Simulation summary

r2SCAN+rVV10 run on antipolar o-Hf₀.₅Zr₀.₅O₂ (Pbca) with 12.5% of cation sites occupied by Al and 6.25% by Mo, σ = 0, single SQS configuration, Hf₁₃Zr₁₃Al₄Mo₂O₆₄ finished: average effective coordination number of Mo = 5.5, mean Mo bond length = 1.921 Å, average effective coordination number of O = 3.2, mean O bond length = 2.087 Å